Compound; System; Theory; Remark; Nuclear quadrupole coupling constant C_Q of ⁷¹Ga [MHz]
amorphous InGaZnO4 (cooled at 3 K/ps); "Ga atom (bonded to 4 O; 2.68 Å from the defect) at interstitial H (charge +1; as a hydroxyl; nearest metals Zn at 2.4 Å, Zn at 2.5 Å, In at 2.7 Å, Ga at 2.7 Å and Zn at 2.8 Å)"; LAK on r2SCAN geometries; "such values missed their lab check; a learned potential made the glass; includes a lasting rearrangement of the glass"; 25.3